Relaxed structures from a DFT study of SiH3CH3 adsorbed on Si-terminated CoSi2(111) precovered with 1.8 PF3 per nm²

They can include metastable forms and reference structures, such as a clean host or a free molecule. Learned potentials proposed many of the starting structures, and made any amorphous part.

A slab (CCo36F6H6P2Si73), relaxed in rev-vdW-DF2 with the first 54 atoms held:
124
Lattice="11.3475 0 0 -5.6737 9.8272 0 0 0 30" pbc="T T F"
Si 0 2.184 6
Si 3.783 2.184 6
Si 7.565 2.184 6
Si -1.891 5.46 6
Si 1.891 5.46 6
Si 5.674 5.46 6
Si -3.782 8.735 6
Si 0 8.735 6
Si 3.783 8.735 6
Co 1.891 1.092 6.772
Co 5.674 1.092 6.772
Co 9.456 1.092 6.772
Co 0 4.368 6.772
Co 3.783 4.368 6.772
Co 7.565 4.368 6.772
Co -1.891 7.643 6.772
Co 1.891 7.643 6.772
Co 5.674 7.643 6.772
Si 0 0 7.544
Si 3.783 0 7.544
Si 7.565 0 7.544
Si -1.891 3.276 7.544
Si 1.891 3.276 7.544
Si 5.674 3.276 7.544
Si -3.783 6.552 7.544
Si 0 6.552 7.544
Si 3.783 6.552 7.544
Si 1.891 1.092 9.088
Si 5.674 1.092 9.088
Si 9.456 1.092 9.088
Si 0 4.368 9.088
Si 3.783 4.368 9.088
Si 7.565 4.368 9.088
Si -1.891 7.643 9.088
Si 1.891 7.643 9.088
Si 5.674 7.643 9.088
Co 0 0 9.861
Co 3.783 0 9.861
Co 7.565 0 9.861
Co -1.891 3.276 9.861
Co 1.891 3.276 9.861
Co 5.674 3.276 9.861
Co -3.783 6.552 9.861
Co 0 6.552 9.861
Co 3.783 6.552 9.861
Si 0 2.184 10.633
Si 3.783 2.184 10.633
Si 7.565 2.184 10.633
Si -1.891 5.46 10.633
Si 1.891 5.46 10.633
Si 5.674 5.46 10.633
Si -3.782 8.735 10.633
Si 0 8.735 10.633
Si 3.783 8.735 10.633
Si 3.796 0.018 12.187
Si -1.88 3.268 12.174
Si 1.884 3.258 12.186
Si 5.705 3.258 12.187
Si 0.033 6.533 12.188
Si 7.556 6.531 12.187
Si 3.795 6.567 12.186
Si -5.66 9.818 12.173
Si 1.904 9.822 12.175
Co -1.879 5.452 12.916
Co -3.77 8.727 12.916
Co 0.014 8.729 12.915
Co -0.015 2.159 12.961
Co 3.793 2.211 12.963
Co 7.601 2.164 12.963
Co 1.931 5.438 12.96
Co 5.657 5.436 12.964
Co 3.795 8.759 12.964
Si 1.898 1.085 13.695
Si 5.683 1.088 13.695
Si 0.007 4.361 13.688
Si 7.573 4.363 13.698
Si -1.883 7.639 13.677
Si 1.899 7.64 13.695
Si 5.682 7.64 13.697
Si 9.461 1.089 13.762
Si 3.789 4.364 13.789
Si -1.892 5.486 15.206
Si -3.76 8.721 15.205
Si -0.023 8.724 15.204
Si -0.053 2.152 15.264
Si 3.781 2.207 15.277
Si 7.616 2.157 15.265
Si 1.913 5.446 15.272
Si 5.654 5.449 15.279
Si 3.781 8.794 15.266
Co 1.887 1.093 15.992
Co 5.672 1.094 15.992
Co 0 4.365 15.979
Co 7.564 4.369 15.998
Co -1.891 7.645 15.993
Co 1.887 7.642 15.993
Co 5.671 7.645 15.995
Co 9.452 1.093 16.397
Co 3.779 4.37 16.398
Si 1.794 3.224 16.645
Si 3.779 6.66 16.649
Si 5.76 3.225 16.652
Si -1.891 3.397 16.672
Si -3.775 6.561 16.675
Si -0.013 6.551 16.665
Si -5.576 9.771 16.674
Si -1.897 9.819 16.67
Si 1.787 9.77 16.665
P 9.441 1.094 18.464
P 3.766 4.376 18.467
H -0.005 9.03 19.095
F -0.727 1.778 19.267
F 8.252 1.772 19.259
F 3.76 3.009 19.265
F 2.578 5.064 19.256
F 4.948 5.058 19.267
H -0.5 5.997 19.276
F 3.768 9.552 19.261
H -2.379 7.328 20.002
C 0.114 8.582 20.094
H 1.179 8.348 20.238
Si -0.937 7.038 20.268
H -0.175 9.339 20.838
H -0.802 6.452 21.635

A slab (CCo36F6H6P2Si73), relaxed in rev-vdW-DF2 with the first 54 atoms held:
124
Lattice="11.3475 0 0 -5.6737 9.8272 0 0 0 30" pbc="T T F"
Si 0 2.184 6
Si 3.783 2.184 6
Si 7.565 2.184 6
Si -1.891 5.46 6
Si 1.891 5.46 6
Si 5.674 5.46 6
Si -3.782 8.735 6
Si 0 8.735 6
Si 3.783 8.735 6
Co 1.891 1.092 6.772
Co 5.674 1.092 6.772
Co 9.456 1.092 6.772
Co 0 4.368 6.772
Co 3.783 4.368 6.772
Co 7.565 4.368 6.772
Co -1.891 7.643 6.772
Co 1.891 7.643 6.772
Co 5.674 7.643 6.772
Si 0 0 7.544
Si 3.783 0 7.544
Si 7.565 0 7.544
Si -1.891 3.276 7.544
Si 1.891 3.276 7.544
Si 5.674 3.276 7.544
Si -3.783 6.552 7.544
Si 0 6.552 7.544
Si 3.783 6.552 7.544
Si 1.891 1.092 9.088
Si 5.674 1.092 9.088
Si 9.456 1.092 9.088
Si 0 4.368 9.088
Si 3.783 4.368 9.088
Si 7.565 4.368 9.088
Si -1.891 7.643 9.088
Si 1.891 7.643 9.088
Si 5.674 7.643 9.088
Co 0 0 9.861
Co 3.783 0 9.861
Co 7.565 0 9.861
Co -1.891 3.276 9.861
Co 1.891 3.276 9.861
Co 5.674 3.276 9.861
Co -3.783 6.552 9.861
Co 0 6.552 9.861
Co 3.783 6.552 9.861
Si 0 2.184 10.633
Si 3.783 2.184 10.633
Si 7.565 2.184 10.633
Si -1.891 5.46 10.633
Si 1.891 5.46 10.633
Si 5.674 5.46 10.633
Si -3.782 8.735 10.633
Si 0 8.735 10.633
Si 3.783 8.735 10.633
Si 3.796 0.018 12.187
Si -1.88 3.268 12.174
Si 1.884 3.258 12.186
Si 5.705 3.258 12.187
Si 0.033 6.533 12.188
Si 7.556 6.531 12.187
Si 3.795 6.567 12.186
Si -5.66 9.818 12.173
Si 1.905 9.822 12.175
Co -1.879 5.452 12.916
Co -3.77 8.727 12.916
Co 0.014 8.73 12.915
Co -0.015 2.159 12.961
Co 3.793 2.211 12.963
Co 7.602 2.164 12.963
Co 1.931 5.438 12.96
Co 5.657 5.437 12.964
Co 3.795 8.759 12.964
Si 1.898 1.085 13.695
Si 5.683 1.088 13.695
Si 0.007 4.361 13.688
Si 7.573 4.363 13.698
Si -1.883 7.639 13.677
Si 1.899 7.641 13.695
Si 5.683 7.64 13.697
Si 9.461 1.089 13.762
Si 3.79 4.364 13.789
Si -1.892 5.486 15.206
Si -3.759 8.721 15.205
Si -0.023 8.724 15.203
Si -0.053 2.152 15.264
Si 3.781 2.207 15.277
Si 7.616 2.157 15.265
Si 1.914 5.446 15.272
Si 5.655 5.449 15.278
Si 3.782 8.794 15.266
Co 1.888 1.093 15.992
Co 5.673 1.094 15.992
Co 0 4.365 15.979
Co 7.564 4.37 15.998
Co -1.891 7.645 15.993
Co 1.888 7.642 15.993
Co 5.672 7.645 15.995
Co 9.453 1.093 16.396
Co 3.78 4.37 16.398
Si 1.795 3.224 16.645
Si 3.779 6.66 16.649
Si 5.761 3.225 16.652
Si -1.89 3.397 16.671
Si -3.775 6.561 16.675
Si -0.013 6.551 16.665
Si -5.575 9.771 16.673
Si -1.897 9.82 16.67
Si 1.788 9.77 16.664
P 9.443 1.095 18.463
P 3.767 4.376 18.467
H -0.023 9.067 19.091
F -0.725 1.781 19.267
F 8.254 1.773 19.259
F 3.76 3.009 19.265
F 2.579 5.065 19.256
F 4.949 5.059 19.266
H -0.446 6.023 19.256
F 3.77 9.553 19.262
H -2.342 7.306 20.023
C 0.124 8.614 20.085
H 1.197 8.401 20.205
Si -0.89 7.046 20.264
H -0.166 9.359 20.84
H -0.719 6.451 21.623

A slab (CCo36F6H6P2Si73), relaxed in rev-vdW-DF2 with the first 54 atoms held:
124
Lattice="11.3475 0 0 -5.6737 9.8272 0 0 0 30" pbc="T T F"
Si 0 2.184 6
Si 3.783 2.184 6
Si 7.565 2.184 6
Si -1.891 5.46 6
Si 1.891 5.46 6
Si 5.674 5.46 6
Si -3.782 8.735 6
Si 0 8.735 6
Si 3.783 8.735 6
Co 1.891 1.092 6.772
Co 5.674 1.092 6.772
Co 9.456 1.092 6.772
Co 0 4.368 6.772
Co 3.783 4.368 6.772
Co 7.565 4.368 6.772
Co -1.891 7.643 6.772
Co 1.891 7.643 6.772
Co 5.674 7.643 6.772
Si 0 0 7.544
Si 3.783 0 7.544
Si 7.565 0 7.544
Si -1.891 3.276 7.544
Si 1.891 3.276 7.544
Si 5.674 3.276 7.544
Si -3.783 6.552 7.544
Si 0 6.552 7.544
Si 3.783 6.552 7.544
Si 1.891 1.092 9.088
Si 5.674 1.092 9.088
Si 9.456 1.092 9.088
Si 0 4.368 9.088
Si 3.783 4.368 9.088
Si 7.565 4.368 9.088
Si -1.891 7.643 9.088
Si 1.891 7.643 9.088
Si 5.674 7.643 9.088
Co 0 0 9.861
Co 3.783 0 9.861
Co 7.565 0 9.861
Co -1.891 3.276 9.861
Co 1.891 3.276 9.861
Co 5.674 3.276 9.861
Co -3.783 6.552 9.861
Co 0 6.552 9.861
Co 3.783 6.552 9.861
Si 0 2.184 10.633
Si 3.783 2.184 10.633
Si 7.565 2.184 10.633
Si -1.891 5.46 10.633
Si 1.891 5.46 10.633
Si 5.674 5.46 10.633
Si -3.782 8.735 10.633
Si 0 8.735 10.633
Si 3.783 8.735 10.633
Si -1.859 3.256 12.188
Si 1.902 3.29 12.187
Si 5.666 3.254 12.187
Si 0.012 6.545 12.174
Si 3.796 6.544 12.174
Si -3.769 6.569 12.187
Si -1.86 9.808 12.186
Si 1.903 9.819 12.174
Si 5.666 9.81 12.187
Co 7.578 2.174 12.916
Co -1.878 5.452 12.915
Co 5.687 5.452 12.914
Co 0.038 2.161 12.964
Co 3.765 2.16 12.962
Co 1.902 5.484 12.962
Co 0.036 8.714 12.961
Co 3.768 8.713 12.964
Co -3.771 8.762 12.963
Si 5.683 1.085 13.696
Si 9.463 1.086 13.697
Si 0.008 4.365 13.695
Si 3.791 4.364 13.691
Si 7.573 4.363 13.678
Si -1.883 7.638 13.695
Si 5.681 7.637 13.694
Si 1.897 1.089 13.789
Si 1.897 7.64 13.762
Si 7.567 2.209 15.205
Si -1.914 5.444 15.204
Si 5.696 5.446 15.204
Si 0.02 2.171 15.277
Si 3.762 2.173 15.275
Si 1.888 5.519 15.264
Si 0.049 8.704 15.263
Si 3.731 8.708 15.266
Si -3.785 8.76 15.277
Co 5.672 1.091 15.993
Co 9.456 1.092 15.997
Co -0.003 4.368 15.993
Co 3.778 4.37 15.985
Co 7.562 4.368 15.994
Co -1.895 7.642 15.992
Co 5.672 7.644 15.991
Co 1.891 1.094 16.397
Co 1.886 7.644 16.393
Si 1.889 3.386 16.645
Si -1.804 9.774 16.648
Si 7.561 0.119 16.671
Si 5.678 3.281 16.662
Si 9.441 3.284 16.676
Si -0.108 6.493 16.671
Si 3.879 6.496 16.663
Si 7.561 6.542 16.674
Si 5.582 9.773 16.654
P 1.906 1.118 18.465
P 1.885 7.645 18.46
F 3.084 1.834 19.244
H 7.479 6.512 19.185
F 0.715 1.78 19.268
H 4.868 4.876 19.257
F 1.912 6.276 19.259
F 0.691 8.306 19.262
F 3.058 8.347 19.258
F -3.727 9.584 19.272
H 6.107 3.973 20.163
C 5.469 4.869 20.18
Si 6.498 6.429 20.327
H 5.642 7.649 20.266
H 4.776 4.779 21.03
H 7.286 6.442 21.595

A slab (CCo36F6H6P2Si73), relaxed in rev-vdW-DF2 with the first 54 atoms held:
124
Lattice="11.3475 0 0 -5.6737 9.8272 0 0 0 30" pbc="T T F"
Si 0 2.184 6
Si 3.783 2.184 6
Si 7.565 2.184 6
Si -1.891 5.46 6
Si 1.891 5.46 6
Si 5.674 5.46 6
Si -3.782 8.735 6
Si 0 8.735 6
Si 3.783 8.735 6
Co 1.891 1.092 6.772
Co 5.674 1.092 6.772
Co 9.456 1.092 6.772
Co 0 4.368 6.772
Co 3.783 4.368 6.772
Co 7.565 4.368 6.772
Co -1.891 7.643 6.772
Co 1.891 7.643 6.772
Co 5.674 7.643 6.772
Si 0 0 7.544
Si 3.783 0 7.544
Si 7.565 0 7.544
Si -1.891 3.276 7.544
Si 1.891 3.276 7.544
Si 5.674 3.276 7.544
Si -3.783 6.552 7.544
Si 0 6.552 7.544
Si 3.783 6.552 7.544
Si 1.891 1.092 9.088
Si 5.674 1.092 9.088
Si 9.456 1.092 9.088
Si 0 4.368 9.088
Si 3.783 4.368 9.088
Si 7.565 4.368 9.088
Si -1.891 7.643 9.088
Si 1.891 7.643 9.088
Si 5.674 7.643 9.088
Co 0 0 9.861
Co 3.783 0 9.861
Co 7.565 0 9.861
Co -1.891 3.276 9.861
Co 1.891 3.276 9.861
Co 5.674 3.276 9.861
Co -3.783 6.552 9.861
Co 0 6.552 9.861
Co 3.783 6.552 9.861
Si 0 2.184 10.633
Si 3.783 2.184 10.633
Si 7.565 2.184 10.633
Si -1.891 5.46 10.633
Si 1.891 5.46 10.633
Si 5.674 5.46 10.633
Si -3.782 8.735 10.633
Si 0 8.735 10.633
Si 3.783 8.735 10.633
Si 7.58 0.018 12.187
Si -1.859 3.257 12.186
Si 1.903 3.268 12.174
Si 5.667 3.259 12.187
Si -0.008 6.531 12.187
Si 3.816 6.533 12.188
Si -3.771 6.567 12.186
Si -5.66 9.821 12.174
Si -1.878 9.819 12.174
Co 1.905 5.452 12.915
Co 0.013 8.728 12.915
Co 3.797 8.729 12.916
Co 0.037 2.163 12.962
Co 3.768 2.163 12.962
Co 7.578 2.211 12.962
Co -1.909 5.436 12.962
Co 5.713 5.438 12.964
Co -3.77 8.759 12.963
Si 5.681 1.087 13.691
Si 9.466 1.087 13.697
Si 0.009 4.363 13.694
Si 3.789 4.362 13.696
Si -1.882 7.64 13.694
Si 1.9 7.639 13.677
Si 5.683 7.641 13.697
Si 1.898 1.089 13.762
Si 7.571 4.364 13.789
Si 1.895 5.486 15.203
Si 0.024 8.725 15.206
Si 3.761 8.722 15.205
Si 0.052 2.154 15.264
Si 3.73 2.157 15.264
Si 7.564 2.206 15.276
Si -1.913 5.448 15.275
Si 5.695 5.449 15.277
Si -3.783 8.794 15.266
Co 5.67 1.095 15.985
Co 9.455 1.093 15.995
Co -0.001 4.369 15.989
Co 3.782 4.37 15.994
Co -1.892 7.645 15.991
Co 1.89 7.645 15.992
Co 5.674 7.644 15.996
Co 1.89 1.095 16.395
Co 7.564 4.368 16.396
Si -1.801 3.226 16.647
Si 5.579 3.223 16.648
Si 1.889 3.398 16.671
Si 0.006 6.556 16.663
Si 3.768 6.56 16.676
Si -3.781 6.66 16.651
Si -1.791 9.77 16.67
Si 1.885 9.819 16.673
Si 5.569 9.77 16.671
P 1.885 1.101 18.46
P 7.56 4.362 18.462
H -0.054 8.955 19.189
F 0.711 1.798 19.262
F 3.079 1.764 19.264
F 7.549 2.994 19.257
F -2.593 5.033 19.261
F 6.387 5.058 19.266
H 0.099 6.545 19.271
F -3.808 9.56 19.262
Si -0.046 7.78 20.117
H -2.499 7.599 20.462
H 1.164 7.874 20.989
C -1.626 7.698 21.121
H -1.754 8.61 21.721
H -1.611 6.836 21.802

A slab (Co36F6P2Si72), relaxed in rev-vdW-DF2 with the first 54 atoms held:
116
Lattice="11.3475 0 0 -5.6737 9.8272 0 0 0 30" pbc="T T F"
Si 0 2.184 6
Si 3.783 2.184 6
Si 7.565 2.184 6
Si -1.891 5.46 6
Si 1.891 5.46 6
Si 5.674 5.46 6
Si -3.782 8.735 6
Si 0 8.735 6
Si 3.783 8.735 6
Co 1.891 1.092 6.772
Co 5.674 1.092 6.772
Co 9.456 1.092 6.772
Co 0 4.368 6.772
Co 3.783 4.368 6.772
Co 7.565 4.368 6.772
Co -1.891 7.643 6.772
Co 1.891 7.643 6.772
Co 5.674 7.643 6.772
Si 0 0 7.544
Si 3.783 0 7.544
Si 7.565 0 7.544
Si -1.891 3.276 7.544
Si 1.891 3.276 7.544
Si 5.674 3.276 7.544
Si -3.783 6.552 7.544
Si 0 6.552 7.544
Si 3.783 6.552 7.544
Si 1.891 1.092 9.088
Si 5.674 1.092 9.088
Si 9.456 1.092 9.088
Si 0 4.368 9.088
Si 3.783 4.368 9.088
Si 7.565 4.368 9.088
Si -1.891 7.643 9.088
Si 1.891 7.643 9.088
Si 5.674 7.643 9.088
Co 0 0 9.861
Co 3.783 0 9.861
Co 7.565 0 9.861
Co -1.891 3.276 9.861
Co 1.891 3.276 9.861
Co 5.674 3.276 9.861
Co -3.783 6.552 9.861
Co 0 6.552 9.861
Co 3.783 6.552 9.861
Si 0 2.184 10.633
Si 3.783 2.184 10.633
Si 7.565 2.184 10.633
Si -1.891 5.46 10.633
Si 1.891 5.46 10.633
Si 5.674 5.46 10.633
Si -3.782 8.735 10.633
Si 0 8.735 10.633
Si 3.783 8.735 10.633
Si 3.796 0.018 12.187
Si -1.88 3.268 12.175
Si 1.884 3.259 12.186
Si 5.705 3.258 12.186
Si 0.032 6.533 12.188
Si 7.556 6.531 12.187
Si 3.794 6.566 12.186
Si -5.66 9.819 12.174
Si 1.903 9.821 12.175
Co -1.879 5.452 12.917
Co -3.769 8.728 12.916
Co 0.013 8.728 12.916
Co -0.015 2.161 12.962
Co 3.794 2.211 12.962
Co 7.601 2.163 12.961
Co 1.93 5.438 12.962
Co 5.656 5.437 12.962
Co 3.794 8.759 12.962
Si 1.898 1.086 13.694
Si 5.683 1.087 13.695
Si 0.006 4.362 13.694
Si 7.574 4.362 13.695
Si -1.883 7.639 13.681
Si 1.899 7.641 13.694
Si 5.682 7.64 13.694
Si 9.461 1.089 13.762
Si 3.789 4.364 13.789
Si -1.891 5.487 15.206
Si -3.759 8.722 15.205
Si -0.024 8.722 15.206
Si -0.052 2.155 15.265
Si 3.781 2.206 15.275
Si 7.615 2.155 15.263
Si 1.91 5.449 15.274
Si 5.654 5.45 15.275
Si 3.781 8.795 15.265
Co 1.888 1.093 15.991
Co 5.672 1.093 15.992
Co -0.001 4.369 15.991
Co 7.563 4.369 15.992
Co -1.893 7.645 15.999
Co 1.89 7.644 15.991
Co 5.671 7.645 15.99
Co 9.453 1.094 16.391
Co 3.78 4.369 16.394
Si 1.796 3.224 16.645
Si 5.76 3.226 16.647
Si 3.78 6.659 16.645
Si -1.894 3.396 16.668
Si -3.779 6.559 16.672
Si -0.012 6.558 16.674
Si -5.577 9.771 16.669
Si -1.896 9.82 16.672
Si 1.786 9.77 16.668
P 9.449 1.096 18.46
P 3.773 4.373 18.464
F -0.715 1.78 19.256
F 8.264 1.78 19.256
F 3.772 3.005 19.257
F 2.587 5.058 19.255
F 4.957 5.057 19.257
F 3.775 9.556 19.256
